Simulation summary

At the r2SCAN+rVV10 level, Ta(110) in contact with TiO2(101) (anatase type) shows an interlayer distance at the interface of 1.47 Å. At the DFT-r2SCAN level, crystalline HfWC2 on an a-ZrO2 substrate, with 4.5 O/nm² at the interface (remark: a learned potential made the glass; this method failed its lab check) shows an effective metal work function of 3.734 eV. According to r2SCAN+rVV10, P42/mnm TiO2(100) on P21/c La2SiO5(010) has a work of separation W_sep of 0.88 J/m², a d_min (film–substrate) of 1.81 Å and an interface dipole (ID) of 1.21 eV. According to r2SCAN+rVV10, Pm-3m MgPd(110) on top of Fd-3m Ag2MoO4(110) has a d_min (film–substrate) of 2.02 Å and an interface dipole (ID) of -0.56 eV. According to r2SCAN+rVV10, a ZnPS3/arsenene van der Waals heterostructure has an interlayer binding energy of 12.43 meV Å⁻², a van der Waals gap of 3.589 Å and an interfacial dipole shift of -0.113 eV. According to DFT-r2SCAN, Ag on AlAs(110) has a specific interfacial energy of 1.00 J/m². At the r2SCAN+rVV10 with HSE06 band edges level, Pnma PtSi(011) on I4/mcm TlInSe2(110) (remark: this method failed a lab check: a barrier's change between two metals on one substrate) shows an E_F − E_v at the interface of 1.00 eV. According to r2SCAN+rVV10, Pnma SrCaSi(100) on top of F-43m GaN(110) has a work of separation W_sep of 1.56 J/m², a d_min (film–substrate) of 2.22 Å and an interface dipole (ID) of -2.51 eV. At the r2SCAN+rVV10 with HSE06 band edges level, Mo(110) in contact with sinoite-type Si2N2O(110) shows an E_c − E_F at the interface of 3.72 eV. According to r2SCAN+rVV10, K(110) in contact with CuAl2-type Ta2Si(112) has a work of separation W_sep of 1.13 J/m², a work of adhesion W_ad (at most 2γ_metal) of 0.26 J/m², a θ_c of 0 ° and an interlayer distance at the interface of 2.53 Å. At the r2SCAN+rVV10 level, I41/amd ScVO4(110) on top of Pnma LaInO3(110) shows a work of separation W_sep of 1.56 J/m², a d_min (film–substrate) of 1.95 Å and an interface dipole (ID) of 1.98 eV. At the r2SCAN+rVV10 with HSE06 band edges level, an I4/mmm TiAl3(001)/I41/amd Mg2NF(001) stack (remark: this method failed a lab check: a barrier's change between two metals on one substrate) shows an E_c − E_F at the interface of 0.66 eV and an E_F − E_v at the interface of 3.01 eV. According to DFT-r2SCAN, crystalline Mo3TaC4 on an a-HfSiO4 substrate, with 4.5 O/nm² at the interface (remark: a learned potential made the glass; this method failed its lab check) has an effective metal work function of 4.648 eV. At the DFT-r2SCAN level, amorphous Hf0.9Nb0.1O2.05 on 4H-SiC (remark: a learned potential made the glass) shows a dielectric film density of 8.284 g/cm³ and a gate dielectric optical permittivity ε_opt of 4.141. At the r2SCAN with HSE06 band edges level, a Zr2Si contact on Si(001), with interfacial Sn (remark: this method failed its lab check) shows an E_c − E_F at the interface of 0.35 eV and an E_F − E_v at the interface of 0.76 eV. At the HSE06 with spin–orbit coupling level, the InP/In0.625Al0.375As0.8125P0.1875 interface, coherently strained to (110)-oriented InP shows a conduction band offset ΔE_c (positive if lower in InP) of 0.135 eV, a valence band offset ΔE_v (positive if lower in In0.625Al0.375As0.8125P0.1875) of -0.191 eV, a calculated bandgap of InP of 1.384 eV and a calculated bandgap of In0.625Al0.375As0.8125P0.1875 of 1.328 eV. At the HSE06 with spin–orbit coupling level, the InP/AlAsSb (56.25% Sb) interface, coherently strained to (001)-oriented InP shows a conduction band offset ΔE_c (positive if lower in InP) of 0.611 eV, a valence band offset ΔE_v (positive if lower in AlAs0.4375Sb0.5625) of -0.516 eV, a calculated bandgap of InP of 1.384 eV and a calculated bandgap of AlAs0.4375Sb0.5625 of 1.480 eV. According to r2SCAN with HSE06 band edges, PtSb on c-BN(110) (remark: this method failed its lab check) has an E_c − E_F at the interface of 2.72 eV and an E_F − E_v at the interface of 3.06 eV. At the r2SCAN+rVV10 level, F-43m TiCoSb(110) on top of Fm-3m KCl(100) shows a work of separation W_sep of 0.44 J/m², a d_min (film–substrate) of 2.31 Å and an interface dipole (ID) of 2.53 eV. According to r2SCAN with HSE06 band edges, a MoSi2 contact on 4H-SiC(0001) (remark: this method failed its lab check) has an E_c − E_F at the interface of 1.55 eV and an E_F − E_v at the interface of 1.58 eV. In the lab, MoSi2 on SiC (6H) shows a Schottky barrier for electrons of 1 eV ((000-1) face, n-type, C-face, as-deposited contact). At the r2SCAN+rVV10 level, P42/mnm IrO2(100) on top of Cmcm La3TaO7(001) shows a d_min (film–substrate) of 1.99 Å and an interface dipole (ID) of 0.56 eV. According to r2SCAN+rVV10 with HSE06 band edges, an I4/mmm Pt2Si(100)/Fm-3m CaTe(100) stack (remark: this method failed a lab check: a barrier's change between two metals on one substrate) has an E_c − E_F at the interface of 0.85 eV and an E_F − E_v at the interface of 1.17 eV. At the r2SCAN+rVV10 with HSE06 band edges level, Fm-3m Ni(100) on I41/amd TiO2(112) (remark: this method failed a lab check: a barrier's change between two metals on one substrate) shows an E_c − E_F at the interface of 0.25 eV and an E_F − E_v at the interface of 3.35 eV. In the lab, Ni on TiO2 (rutile) shows a Schottky barrier for electrons of 1.1 eV (film, 298 K, effective barrier, thermally grown oxide on Ti, current-voltage). At the r2SCAN with hybrid band edges level, the a-Ta0.8Sc0.2O2.3/4H-SiC insulator-semiconductor interface (remark: a learned potential made the glass; this method failed a lab check: barrier for electrons) shows a CBO (Ta0.8Sc0.2O2.3 relative to 4H-SiC) of 0.412 eV.